hydroxylated (101) face of α-cristobalite SiO₂ with 4.9 OH nm⁻² present as single silanols, band of the rock of CH2 bonded to two C (the higher in wavenumber of 2 such; one mode per cell) at the reacting site after the step Ru(chd)(CO)3 → Ru(chd)(CO)2* + CO (chd = 1,3-cyclohexadiene), 1.6 nm² supercell / rev-vdW-DF2 (remark: not checked against measurements; the product may have lower forms) / infrared intensity (per cell, field normal to the surface): 2.6 km/mol